crystal & symmetry & functional & result \\
\hline
hexagonal Tl$_{3}$BO$_{3}$ & P6$_{3}$/m & DD-RSH-CAM with spin-orbit coupling & calculated band-gap energy 2.5 eV \\
monoclinic Y$_{2}$Si$_{2}$O$_{7}$ & P2$_{1}$/c & r2SCAN & formation enthalpy -3.5 eV atom⁻¹ \\